Calculated properties

Task: estimate the HSE06 + spin-orbit coupling result for the InGaAs (81.25% In)/Al0.1875Ga0.8125As0.125Sb0.875 heterojunction grown on InAs(001).
Answer: conduction band lineup (Al0.1875Ga0.8125As0.125Sb0.875 measured from In0.8125Ga0.1875As) 0.878 eV, valence band lineup (In0.8125Ga0.1875As measured from Al0.1875Ga0.8125As0.125Sb0.875) -0.403 eV, calculated band gap of In0.8125Ga0.1875As 0.262 eV and calculated band gap of Al0.1875Ga0.8125As0.125Sb0.875 0.737 eV

Q: What does HSE06 + spin-orbit coupling give for In0.25Ga0.75As0.6875Sb0.3125/GaAs0.4375Sb0.5625 on InP(001)?
A: The conduction band lineup (GaAs0.4375Sb0.5625 measured from In0.25Ga0.75As0.6875Sb0.3125) is 0.267 eV, the valence band lineup (In0.25Ga0.75As0.6875Sb0.3125 measured from GaAs0.4375Sb0.5625) is -0.124 eV, the calculated band gap of In0.25Ga0.75As0.6875Sb0.3125 is 0.550 eV and the calculated band gap of GaAs0.4375Sb0.5625 is 0.693 eV.

Q: What does HSE06 + spin-orbit coupling give for the Ge/AlAsP (62.5% P) heterojunction grown on Ge(110) (remark: this method failed a lab check: barrier for electrons)?
A: The conduction band lineup (AlAs0.375P0.625 measured from Ge) is -0.166 eV.

Q: What does a dielectric-dependent hybrid + spin-orbit coupling give for β-Al0.5In0.25Ga1.25O3/β-Al1.5Ga0.5O3 on β-Al1.5In0.25Ga0.25O3(010)?
A: The conduction band lineup (β-Al1.5Ga0.5O3 measured from β-Al0.5In0.25Ga1.25O3) is 1.35 eV, the calculated band gap of β-Al0.5In0.25Ga1.25O3 is 5.23 eV and the calculated band gap of β-Al1.5Ga0.5O3 is 6.88 eV.

Task: estimate the HSE06 + spin-orbit coupling result for In0.375Ga0.625As0.875Sb0.125/Al0.5625Ga0.4375As0.4375Sb0.5625 on InP(001).
Answer: conduction band lineup (Al0.5625Ga0.4375As0.4375Sb0.5625 measured from In0.375Ga0.625As0.875Sb0.125) 0.988 eV, valence band lineup (In0.375Ga0.625As0.875Sb0.125 measured from Al0.5625Ga0.4375As0.4375Sb0.5625) -0.0403 eV, calculated band gap of In0.375Ga0.625As0.875Sb0.125 0.502 eV and calculated band gap of Al0.5625Ga0.4375As0.4375Sb0.5625 1.45 eV

Q: What does HSE06 + spin-orbit coupling give for the In0.375Ga0.625As0.875Sb0.125/Al0.75Ga0.25As0.4375Sb0.5625 heterojunction grown on InP(001)?
A: The conduction band lineup (Al0.75Ga0.25As0.4375Sb0.5625 measured from In0.375Ga0.625As0.875Sb0.125) is 0.942 eV, the valence band lineup (In0.375Ga0.625As0.875Sb0.125 measured from Al0.75Ga0.25As0.4375Sb0.5625) is 0.0416 eV, the calculated band gap of In0.375Ga0.625As0.875Sb0.125 is 0.502 eV and the calculated band gap of Al0.75Ga0.25As0.4375Sb0.5625 is 1.49 eV.

Q: What does HSE06 + spin-orbit coupling give for the HgZnTe (6.25% Hg)/MgSe heterojunction grown on Zn0.875Cd0.125Te(001)?
A: The conduction band lineup (MgSe measured from Hg0.0625Zn0.9375Te) is -0.0387 eV, the valence band lineup (Hg0.0625Zn0.9375Te measured from MgSe) is 1.63 eV, the calculated band gap of Hg0.0625Zn0.9375Te is 1.74 eV and the calculated band gap of MgSe is 3.33 eV.

Q: What does HSE06 + spin-orbit coupling give for InAs0.5P0.5/In0.25Al0.6875Ga0.0625As on InP(001)?
A: The conduction band lineup (In0.25Al0.6875Ga0.0625As measured from InAs0.5P0.5) is 0.722 eV, the valence band lineup (InAs0.5P0.5 measured from In0.25Al0.6875Ga0.0625As) is 0.143 eV, the calculated band gap of InAs0.5P0.5 is 0.834 eV and the calculated band gap of In0.25Al0.6875Ga0.0625As is 1.70 eV.

Task: estimate the HSE06 + spin-orbit coupling result for In0.1875Ga0.8125As/In0.25Al0.75P on GaAs(001).
Answer: conduction band lineup (In0.25Al0.75P measured from In0.1875Ga0.8125As) 0.111 eV, valence band lineup (In0.1875Ga0.8125As measured from In0.25Al0.75P) 0.904 eV, calculated band gap of In0.1875Ga0.8125As 1.03 eV and calculated band gap of In0.25Al0.75P 2.05 eV

Q: What does HSE06 + spin-orbit coupling give for the GaAsSb (50% Sb)/AlAs heterojunction grown on In0.05Ga0.95As(001)?
A: The conduction band lineup (AlAs measured from GaAs0.5Sb0.5) is -0.115 eV, the valence band lineup (GaAs0.5Sb0.5 measured from AlAs) is 1.23 eV, the calculated band gap of GaAs0.5Sb0.5 is 0.863 eV and the calculated band gap of AlAs is 1.98 eV.

Task: estimate the HSE06 + spin-orbit coupling result for the GaAsSb (25% Sb)/In0.5Ga0.5As0.125P0.875 heterojunction grown on GaAs(001).
Answer: conduction band lineup (In0.5Ga0.5As0.125P0.875 measured from GaAs0.75Sb0.25) 0.0999 eV, valence band lineup (GaAs0.75Sb0.25 measured from In0.5Ga0.5As0.125P0.875) 0.742 eV, calculated band gap of GaAs0.75Sb0.25 0.941 eV and calculated band gap of In0.5Ga0.5As0.125P0.875 1.78 eV

Q: What does HSE06 + spin-orbit coupling give for the InGaAs (43.75% In)/In0.625Ga0.375As0.75P0.25 heterojunction grown on In0.375Al0.625As(001)?
A: The conduction band lineup (In0.625Ga0.375As0.75P0.25 measured from In0.4375Ga0.5625As) is 0.0313 eV, the valence band lineup (In0.4375Ga0.5625As measured from In0.625Ga0.375As0.75P0.25) is 0.0547 eV, the calculated band gap of In0.4375Ga0.5625As is 0.719 eV and the calculated band gap of In0.625Ga0.375As0.75P0.25 is 0.805 eV.

Q: What does HSE06 + spin-orbit coupling give for the InGaAs (56.25% In)/InAlP (75% In) heterojunction grown on InP(001)?
A: The conduction band lineup (In0.75Al0.25P measured from In0.5625Ga0.4375As) is 0.654 eV, the valence band lineup (In0.5625Ga0.4375As measured from In0.75Al0.25P) is 0.504 eV, the calculated band gap of In0.5625Ga0.4375As is 0.601 eV and the calculated band gap of In0.75Al0.25P is 1.76 eV.

Q: What does HSE06 + spin-orbit coupling give for In0.4375Ga0.5625As/AlAs0.625Sb0.375 on GaAs(001)?
A: The conduction band lineup (AlAs0.625Sb0.375 measured from In0.4375Ga0.5625As) is 0.418 eV, the calculated band gap of In0.4375Ga0.5625As is 0.784 eV and the calculated band gap of AlAs0.625Sb0.375 is 1.18 eV.

Task: estimate the HSE06 + spin-orbit coupling result for the Al0.5625Ga0.4375As0.5Sb0.5/InP heterojunction grown on InP(001).
Answer: conduction band lineup (InP measured from Al0.5625Ga0.4375As0.5Sb0.5) -0.746 eV, valence band lineup (Al0.5625Ga0.4375As0.5Sb0.5 measured from InP) 0.602 eV, calculated band gap of Al0.5625Ga0.4375As0.5Sb0.5 1.53 eV and calculated band gap of InP 1.38 eV

Q: What does HSE06 + spin-orbit coupling give for the In0.25Ga0.75As0.1875Sb0.8125/AlAsSb (87.5% Sb) heterojunction grown on GaSb(001)?
A: The conduction band lineup (AlAs0.125Sb0.875 measured from In0.25Ga0.75As0.1875Sb0.8125) is 0.727 eV, the valence band lineup (In0.25Ga0.75As0.1875Sb0.8125 measured from AlAs0.125Sb0.875) is 0.446 eV, the calculated band gap of In0.25Ga0.75As0.1875Sb0.8125 is 0.335 eV and the calculated band gap of AlAs0.125Sb0.875 is 1.51 eV.

Task: estimate the HSE06 + spin-orbit coupling result for the In0.3125Ga0.6875As0.75Sb0.25/In0.125Al0.6875Ga0.1875As0.625Sb0.375 heterojunction grown on InP(001).
Answer: conduction band lineup (In0.125Al0.6875Ga0.1875As0.625Sb0.375 measured from In0.3125Ga0.6875As0.75Sb0.25) 0.845 eV, valence band lineup (In0.3125Ga0.6875As0.75Sb0.25 measured from In0.125Al0.6875Ga0.1875As0.625Sb0.375) 0.215 eV, calculated band gap of In0.3125Ga0.6875As0.75Sb0.25 0.495 eV and calculated band gap of In0.125Al0.6875Ga0.1875As0.625Sb0.375 1.55 eV

Task: estimate the HSE06 + spin-orbit coupling result for the In0.3125Ga0.6875As0.25Sb0.75/In0.5625Al0.1875Ga0.25As0.4375Sb0.5625 heterojunction grown on GaSb(001).
Answer: conduction band lineup (In0.5625Al0.1875Ga0.25As0.4375Sb0.5625 measured from In0.3125Ga0.6875As0.25Sb0.75) 0.0241 eV, valence band lineup (In0.3125Ga0.6875As0.25Sb0.75 measured from In0.5625Al0.1875Ga0.25As0.4375Sb0.5625) 0.181 eV, calculated band gap of In0.3125Ga0.6875As0.25Sb0.75 0.313 eV and calculated band gap of In0.5625Al0.1875Ga0.25As0.4375Sb0.5625 0.518 eV

Q: What does HSE06 + spin-orbit coupling give for the GaAsP (18.75% P)/AlGaAs (12.5% Al) heterojunction grown on GaAs(001)?
A: The conduction band lineup (Al0.125Ga0.875As measured from GaAs0.8125P0.1875) is -0.0371 eV, the valence band lineup (GaAs0.8125P0.1875 measured from Al0.125Ga0.875As) is 0.0168 eV, the calculated band gap of GaAs0.8125P0.1875 is 1.46 eV and the calculated band gap of Al0.125Ga0.875As is 1.44 eV.

Task: estimate the HSE06 + spin-orbit coupling result for the ZnCdSe (43.75% Zn)/Hg0.1875Cd0.6875Mg0.125S0.875Se0.125 heterojunction grown on InP(001).
Answer: conduction band lineup (Hg0.1875Cd0.6875Mg0.125S0.875Se0.125 measured from Zn0.4375Cd0.5625Se) -0.267 eV, valence band lineup (Zn0.4375Cd0.5625Se measured from Hg0.1875Cd0.6875Mg0.125S0.875Se0.125) 0.407 eV, calculated band gap of Zn0.4375Cd0.5625Se 1.68 eV and calculated band gap of Hg0.1875Cd0.6875Mg0.125S0.875Se0.125 1.82 eV

Task: estimate the HSE06 + spin-orbit coupling result for the In0.625Al0.0625Ga0.3125As/AlAsSb (6.25% Sb) heterojunction grown on InP(001).
Answer: conduction band lineup (AlAs0.9375Sb0.0625 measured from In0.625Al0.0625Ga0.3125As) 0.633 eV, valence band lineup (In0.625Al0.0625Ga0.3125As measured from AlAs0.9375Sb0.0625) 0.296 eV, calculated band gap of In0.625Al0.0625Ga0.3125As 0.630 eV and calculated band gap of AlAs0.9375Sb0.0625 1.56 eV

Q: What does HSE06 + spin-orbit coupling give for the In0.625Ga0.375As0.6875P0.3125/InAlAs (25% In) heterojunction grown on InP(001)?
A: The conduction band lineup (In0.25Al0.75As measured from In0.625Ga0.375As0.6875P0.3125) is 0.724 eV, the valence band lineup (In0.625Ga0.375As0.6875P0.3125 measured from In0.25Al0.75As) is 0.220 eV, the calculated band gap of In0.625Ga0.375As0.6875P0.3125 is 0.810 eV and the calculated band gap of In0.25Al0.75As is 1.75 eV.

Q: What does HSE06 + spin-orbit coupling give for the InGaAs (56.25% In)/In0.6875Al0.3125As0.3125P0.6875 heterojunction grown on InP(001)?
A: The conduction band lineup (In0.6875Al0.3125As0.3125P0.6875 measured from In0.5625Ga0.4375As) is 0.581 eV, the valence band lineup (In0.5625Ga0.4375As measured from In0.6875Al0.3125As0.3125P0.6875) is 0.411 eV, the calculated band gap of In0.5625Ga0.4375As is 0.601 eV and the calculated band gap of In0.6875Al0.3125As0.3125P0.6875 is 1.59 eV.

Task: estimate the HSE06 + spin-orbit coupling result for the GaAsSb (43.75% Sb)/AlGaAs (75% Al) heterojunction grown on AlAs0.75Sb0.25(001).
Answer: conduction band lineup (Al0.75Ga0.25As measured from GaAs0.5625Sb0.4375) 0.189 eV, valence band lineup (GaAs0.5625Sb0.4375 measured from Al0.75Ga0.25As) 0.778 eV, calculated band gap of GaAs0.5625Sb0.4375 0.796 eV and calculated band gap of Al0.75Ga0.25As 1.76 eV